DFT results

TiMoS3Te (P3m1), Bi substituting for Mo (next to 6 S), 1 in 6
functional: OFR2
remark: doubtful: it includes the strain energy of another functional's geometry
substitution energy: 3.64 eV

Ir1 Sr1 Zn2 (R3m), substitutional yttrium on the strontium site (Y_Sr), 1/8 substitution
functional: PBEsol
substitution energy: -0.44 eV

La2Ru3Ni (R-3m), Sr substituting for La, 1 in 8
functional: r2SCAN+SOC
substitution energy: 1.33 eV

RhP3 (Im-3), Fe substituting for Rh, 1 in 8
functional: PET-OMat-S (machine-learned potential)
substitution energy: 0.65 eV

Ir2 La5 Sn1 (Fmmm), substitutional lead on the tin site (Pb_Sn), 1/4 substitution
functional: PET-MAD-S 1.6 (machine-learned potential)
substitution energy: 0.18 eV

FeMnAl2 (P4/mmm), Ni substituting for Fe, 1 in 8
functional: r2SCAN
remark: doubtful: the cells may be in different spin or electronic states, so their differences needn't come from the stated change
substitution energy: -1.62 eV

A15 V3Pt (Pm-3n), substitutional tungsten on the vanadium site (W_V), 1/24 substitution
functional: r2SCAN
substitution energy: 0.73 eV

Ga1 Mg2 Rh1 (P63/mmc), substitutional aluminum on the gallium site (Al_Ga), 1/8 substitution
functional: r2SCAN+SOC
remark: doubtful: it includes the strain energy of another functional's geometry
substitution energy: -0.09 eV

Cr1 O4 W1 (Cmmm), substitutional bismuth on the tungsten site (Bi_W), 1/4 substitution
functional: r2SCAN+rVV10
remark: not the ground state; doubtful: the cells may differ in a second way, such as a distortion that only some of them made, so their differences needn't come from the stated change
substitution energy: 3.30 eV

trinickel silicide (Ni3Si) (P63/mmc), substitutional iron on the nickel site (Fe_Ni), 1/18 substitution
functional: SOGGA11
remark: doubtful: it includes the strain energy of another functional's geometry
substitution energy: 0.30 eV

Bi1 Ga1 La1 Sb1 (P21), substitutional tin on the bismuth site (Sn_Bi), 1/8 substitution
functional: PET-OMat-S (machine-learned potential)
substitution energy: 0.13 eV

Ag1 Cu1 Ge1 Hg1 Te4 (I-4), substitutional sodium on the mercury site (Na_Hg), 1/5 substitution
functional: r2SCAN
substitution energy: -1.11 eV

B2 CoFe (Pm-3m), substitutional silicon on the iron site (Si_Fe), 1/16 substitution
functional: SevenNet-l3i5 (machine-learned potential)
substitution energy: -1.83 eV

1T-titanium disulphide (P-3m1), substitutional silicon on the titanium site (Si_Ti), 1/9 substitution
functional: vdW-DF3-opt2
substitution energy: 2.91 eV

Na2 Pd1 S2 (Cmc21), substitutional lead on the sodium site (Pb_Na) (7-fold site), 1/12 substitution
functional: LDA
remark: doubtful: it includes the strain energy of another functional's geometry
substitution energy: 1.88 eV

molybdenum mononitride (MoN) (P3m1), substitutional germanium on the molybdenum site (Ge_Mo), 1/18 substitution
functional: r2SCAN
substitution energy: 2.51 eV

HfZrPtSe6 (P3m1), Br substituting for Se (site 6 of 6), 1 in 24
functional: PET-MAD-S 1.6 (machine-learned potential)
remark: doubtful: it includes the strain energy of another functional's geometry
substitution energy: 0.38 eV

1T-tantalum disulphide (P-3m1), substitutional selenium on the tantalum site (Se_Ta), 1/9 substitution
functional: HSE06+D3(BJ)
remark: doubtful: it includes the strain energy of another functional's geometry
substitution energy: 4.38 eV

Chevrel-phase Mo3S4, substitutional chlorine on the sulfur site (Cl_S) (3-fold site), 1/16 substitution
functional: optB86b-vdW
remark: doubtful: it includes the strain energy of another functional's geometry
substitution energy: -0.45 eV

Y5Co2Si (Fmmm), Zn substituting for Co (site 1 of 2), 1 in 8
functional: MS-B86bl
remark: doubtful: it includes the strain energy of another functional's geometry
substitution energy: -0.47 eV

Ga3AlP4 (I212121), Pb substituting for Al, 1 in 4
functional: HSE06
remark: doubtful: it includes the strain energy of another functional's geometry
substitution energy: 3.06 eV

Nb3 S4 (P63/m), substitutional lanthanum on the niobium site (La_Nb), 1/12 substitution
functional: r2SCAN-L
remark: doubtful: it includes the strain energy of another functional's geometry
substitution energy: -0.69 eV

Ga1 Mo1 Ti1 (I4mm), substitutional aluminum on the gallium site (Al_Ga), 1/9 substitution
functional: SevenNet-l3i5 (machine-learned potential)
remark: doubtful: it relaxed to a cell whose proportions differ from the given one's by over 8%
substitution energy: -0.03 eV

A15 Mo3Ge (Pm-3n), Pt substituting for Mo, 1 in 24
functional: r2SCAN+SOC
substitution energy: 1.30 eV